Computed values

We ran PBEsol on the (100) surface plane of orthorhombic Ni2GeSi in Pmn21, no. 31 (5.1 Å film) and found that its electronic DOS in a window of about ±0.2 eV centered on the Fermi energy is 0.486 states/eV per atom. We ran PBE on the (010) surface plane of orthorhombic Ti2NbN3 in Immm, no. 71 (4.3 Å film) and found that its electronic DOS in a window of about ±0.2 eV centered on the Fermi energy is 0.593 states/eV per atom. When the (11-20) surface of WMo2CrN4 in P-3m1 (4.2 Å film) is calculated with LDA (remark: doubtful), the electronic DOS in a window of about ±0.2 eV centered on the Fermi energy is 0.694 states/eV per atom. When the (11-20) surface of CoAuSi4 in R-3m (7.8 Å film) is calculated with PBE, the electronic DOS in a window of about ±0.2 eV centered on the Fermi energy is 0.418 states/eV per atom.